Computed values

With PBEsol, we obtain for La8AgAuAl2 (I4/mmm, No. 139) an elastic-constant Debye temperature T_D of 173.8 K. With HSE06+BSE, we obtain for PbB2SnO6 (R-3, No. 148) (+3% axial strain along [0001] at fixed cross-section) an exciton binding energy (lowest direct state) of 0.678 eV, a lowest dipole-allowed exciton energy of 4.825 eV and a n(589 nm) with excitonic effects of 2.071. Calculations on Rb4AlGa3Si2Ge2 (Imm2) with evGW@r2SCAN yield a calculated E_g of 0.24 eV. With r2SCAN+D3(BJ)-ATM, we obtain for Zn2GeSiN4 (I-4, No. 82) a mean atomic volume of 10.7 Å^3/atom. Calculations on AlGe2Sb (I-42d, No. 122) (+1.6% (001) biaxial strain, out-of-plane dimension fixed) with r²SCAN (remark: without LO-TO splitting) yield a highest phonon wavenumber at q = 0 (without LO–TO splitting) of 353 cm-1. With PBEsol, we obtain for Co4Al3Ge (P4/mmm, No. 123) (-3% (001) biaxial strain, out-of-plane dimension fixed) a net magnetization of 0.13 Bohr magnetons per atom. Calculations on ZrTi3 (Cmcm, No. 63) with PBEsol yield an E_form of 0.05 eV/atom. With LDA, we obtain for Mg2CdZnTe4 (Pmm2, No. 25) a hole effective mass (harmonic mean over directions) of 0.256 m_0.